Computed values

[a photovoltaic cell's simulation (drift-diffusion, with G0W0's gap and AMSET on r2SCAN's bands)] CdGeN2 (cadmium germanium nitride) (#122), light: 520, lifetime: 1, gap: G0W0, bands: semilocal: laser power converter efficiency at a wavelength of 520 nm = 54.4 %, PV cell open circuit voltage under laser light (λ = 520 nm) = 1.65 V, zero-bias spectral responsivity (SR) at a laser wavelength of 520 nm = 395 mA/W, fill factor under 520 nm laser illumination = 83 %
[a photovoltaic cell's simulation (drift-diffusion, with HSE06's gap and AMSET on r2SCAN's bands)] Al2GeTe (#122): laser power converter efficiency at a wavelength of 520 nm = 32.4 %, fill factor under 520 nm laser illumination = 81 %, zero-bias spectral responsivity (SR) at a laser wavelength of 520 nm = 410 mA/W, PV cell open circuit voltage under laser light (λ = 520 nm) = 0.98 V
[a photovoltaic cell's simulation (drift-diffusion, with HSE06's gap and AMSET on r2SCAN's bands)] MgSb2S4 (Pbam): laser power converter efficiency at a wavelength of 520 nm = 2.4 %, fill factor under 520 nm laser illumination = 57 %, zero-bias spectral responsivity (SR) at a laser wavelength of 520 nm = 36 mA/W, PV cell open circuit voltage under laser light (λ = 520 nm) = 1.20 V